| formula | case | functional | remark | result |
|---|---|---|---|---|
| amorphous Ga-Zn oxide (Ga:Zn = 2:1) | O atom (neighbours Ga at 1.90 Å (which has 4 O), Ga at 1.94 Å (4 O), Zn at 2.00 Å (4 O); 1.95 Å from the defect) at an O vacancy (charge +2; the missing O was bonded to 2 Ga and 1 Zn; nearest metals Zn at 1.8 Å, Ga at 2.1 Å, Ga at 2.6 Å, Zn at 3.0 Å and Ga at 3.3 Å), 1 eV broadening, energy scale calibrated to ZnO's measured peak | LAK with a full core hole on r²SCAN geometries | such values missed their lab check; a learned potential made the glass | rising-edge energy at 0.25 Mb in the O K-edge absorption spectrum 532.39 eV; intensity-weighted mean energy of the O K-edge absorption (528–548 eV) 538.41 eV; photon energy of the 1st of 2 absorption maxima at the oxygen K edge 533.8 eV; O K-edge absorption peak energy (2nd of 2 peaks) 542.7 eV |
| amorphous ternary oxide containing indium and gallium in a mole ratio of 1 to 2 | O atom (neighbours Ga at 1.84 Å (which has 4 O), Ga at 2.17 Å (5 O), In at 2.19 Å (7 O), In at 2.34 Å (5 O)), quenched configuration 4, free of defects, after an energy-lowering rearrangement, broadening width 1 eV, measured ZnO peak used as the energy calibration standard | LAK with a full core hole on r²SCAN geometries | such values missed their lab check; a learned potential made the glass | rising-edge energy at 0.25 Mb in the O K-edge absorption spectrum 532.23 eV; intensity-weighted mean energy of the O K-edge absorption (528–548 eV) 538.43 eV; photon energy of the 1st of 2 absorption maxima at the oxygen K edge 534.0 eV; O K-edge absorption peak energy (2nd of 2 peaks) 538.1 eV |
| amorphous ternary oxide containing indium and gallium in a mole ratio of 3 to 1 | O atom (neighbours In at 2.06 Å (which has 5 O), In at 2.14 Å (5 O), In at 2.14 Å (5 O)), melt-quench model no. 8, without defects, 1 eV smearing, energy calibration from the experimental ZnO peak position | LAK with a full core hole on r²SCAN geometries | such values missed their lab check; a learned potential made the glass | rising-edge energy at 0.25 Mb in the O K-edge absorption spectrum 531.05 eV; intensity-weighted mean energy of the O K-edge absorption (528–548 eV) 538.40 eV; photon energy of the 1st of 5 absorption maxima at the oxygen K edge 532.6 eV; O K-edge absorption peak energy (2nd of 5 peaks) 535.8 eV; O K-edge XANES peak position (peak 3 of 5) 538.3 eV; O K-edge NEXAFS peak position (4th of 5) 544.5 eV |
| amorphous indium gallium zinc oxide with an atomic ratio of In:Ga:Zn = 1:1:2 | O atom (of a hydroxyl; neighbours Zn at 1.90 Å (which has 4 O), Zn at 2.06 Å (4 O), In at 2.32 Å (6 O); H at 1.008 Å; 1.01 Å from the defect) at interstitial H (charge +1; as a hydroxyl; nearest metals Zn at 2.4 Å, Zn at 2.6 Å, Zn at 2.8 Å, Ga at 2.9 Å and In at 3.0 Å), smeared by 1 eV, energy axis anchored to the peak position measured for ZnO | r²SCAN with a full core hole | such values missed their lab check; a learned potential made the glass; includes a lasting rearrangement of the glass | rising-edge energy at 0.25 Mb in the O K-edge absorption spectrum 533.76 eV; intensity-weighted mean energy of the O K-edge absorption (528–548 eV) 539.67 eV; photon energy of the 1st of 4 absorption maxima at the oxygen K edge 535.2 eV; O K-edge absorption peak energy (2nd of 4 peaks) 539.6 eV; O K-edge XANES peak position (peak 3 of 4) 541.8 eV; O K-edge NEXAFS peak position (4th of 4) 545.1 eV |
| amorphous In-Zn oxide (In:Zn = 5:1) | O atom (neighbours Zn at 1.98 Å (which has 5 O), Zn at 2.02 Å (4 O), In at 2.11 Å (6 O), In at 2.40 Å (6 O)), defect-free, quenched sample 7, 1 eV broadening, energy scale calibrated to ZnO's measured peak | r²SCAN with a full core hole | such values missed their lab check; a learned potential made the glass | rising-edge energy at 0.25 Mb in the O K-edge absorption spectrum 531.57 eV; intensity-weighted mean energy of the O K-edge absorption (528–548 eV) 538.34 eV; photon energy of the 1st of 4 absorption maxima at the oxygen K edge 534.5 eV; O K-edge absorption peak energy (2nd of 4 peaks) 536.5 eV; O K-edge XANES peak position (peak 3 of 4) 539.6 eV; O K-edge NEXAFS peak position (4th of 4) 544.3 eV |
| InGaZnO4 (amorphous, low density, 5.53 g/cm³) | O atom (neighbours Ga at 1.81 Å (which has 4 O), Zn at 1.88 Å (4 O), Zn at 1.95 Å (4 O)), melt-quench model no. 6, without defects, 1 eV smearing, energy calibration from the experimental ZnO peak position | r²SCAN with a full core hole | such values missed their lab check; a learned potential made the glass | rising-edge energy at 0.25 Mb in the O K-edge absorption spectrum 532.28 eV; intensity-weighted mean energy of the O K-edge absorption (528–548 eV) 538.56 eV; position of the only O K-edge absorption peak 535.8 eV |
| amorphous ternary oxide containing indium and zinc in a mole ratio of 1 to 2 | O atom (of those within 4 Å) whose 1s level changes most at an O vacancy (charge 0) | r²SCAN with a full core hole | such values missed their lab check; a learned potential made the glass; some sites may ionize in a larger cell; some sites aren't minima in HSE06; some sites include a lasting rearrangement of the glass | mean O K-edge onset energy of the 9 sites coordinated by 1 In and 3 Zn (at a cross section of 0.25 Mb, 1 eV broadening, aligned to the experimental ZnO peak) 531.68 eV; O K-edge NEXAFS centroid position (528 to 548 eV, broadened by 1 eV, energy axis calibrated on the experimental ZnO peak, mean of 26 absorbing sites) 538.47 eV; O K-edge absorption centroid (528–548 eV, 1 eV broadening, calibrated to the measured ZnO peak, minimum over 26 sites) 538.15 eV; center of gravity of the O K-edge absorption spectrum between 528 and 548 eV (broadened by 1 eV, calibrated against the measured peak of ZnO, highest of 26 sites) 538.79 eV; 1σ spread of the O K-edge absorption centroid over 26 sites 0.19 eV; normalized first moment of the O K-edge XAS (528 to 548 eV, 1 eV broadening, aligned to the measured ZnO peak), averaged across the 8 sites with bonds to 2 In and 2 Zn 538.38 eV |
| amorphous ternary oxide containing indium and zinc in a mole ratio of 1 to 5 | O atom (neighbours Zn at 1.89 Å (which has 3 O), Zn at 1.98 Å (4 O), Zn at 2.13 Å (4 O), Zn at 2.15 Å (4 O); 1.61 Å from the defect) at an O vacancy (charge +2; the missing O was bonded to 4 Zn; nearest metals Zn at 1.9 Å, Zn at 1.9 Å, Zn at 2.1 Å, Zn at 2.3 Å and Zn at 3.4 Å), smeared by 1 eV, energy axis anchored to the peak position measured for ZnO | r²SCAN with a full core hole | such values missed their lab check; a learned potential made the glass; includes a lasting rearrangement of the glass | rising-edge energy at 0.25 Mb in the O K-edge absorption spectrum 531.63 eV; intensity-weighted mean energy of the O K-edge absorption (528–548 eV) 538.36 eV; photon energy of the 1st of 3 absorption maxima at the oxygen K edge 533.9 eV; O K-edge absorption peak energy (2nd of 3 peaks) 540.8 eV; O K-edge XANES peak position (peak 3 of 3) 544.5 eV |